zinc blende ZnS (F-43m); r²SCAN+rVV10; maximum acousto-optical figure of merit n⁶p²/(ρv³) for longitudinal sound waves: 2.00 10⁻¹⁵ s³/kg; max. Brillouin FOM (n⁷p²/ρv): 75.7 10⁻⁹ m² s/kg; pressure dependence of the mean index of refraction d⟨n⟩/dP: 0.53 10⁻³ per GPa; maximum stress-optic coefficient: 18.83 per TPa
bismuth scandium oxide BiScO4 (P2/c); r²SCAN+rVV10; maximum acousto-optical figure of merit n⁶p²/(ρv³) for longitudinal sound waves: 8.24 10⁻¹⁵ s³/kg; max. Brillouin FOM (n⁷p²/ρv): 339.6 10⁻⁹ m² s/kg; pressure dependence of the mean index of refraction d⟨n⟩/dP: -4.73 10⁻³ per GPa; maximum stress-optic coefficient: 9.60 per TPa